First-principles data

According to hybrid DFT (HSE06), TaTlOI4 (C2) has a theoretical band gap of 1.30 eV.

At the DFT (r2SCAN) level, Co2ScP2 (P4/nmm) shows a theoretical band gap of 0.00 eV.

At the DFT (r2SCAN) level, CaCoRhAs2 (I-4m2) shows a theoretical band gap of 0.00 eV.

According to hybrid DFT (HSE06), MnLiNa2Br6 (P1) has a theoretical band gap of 1.04 eV.